DFT results

r2SCAN+U run on AgCoPdO4 [Imma], at 300 K finished: intragranular κ_lat along the a axis (grain size 100 nm) = 6.7 W/m-K, b-axis lattice thermal conductivity of a single 100 nm grain = 7.6 W/m-K, lattice thermal conductivity along the c axis within a single 100 nm grain = 5.3 W/m-K
r²SCAN run on BaW₂TeO₉ [P2₁] finished: elastic tensor component C11 = 87.4 GPa, elastic tensor component C12 = 41.1 GPa, elastic tensor component C13 = 31.7 GPa, elastic tensor component C22 = 142 GPa, elastic tensor component C23 = 50.2 GPa, elastic tensor component C33 = 117 GPa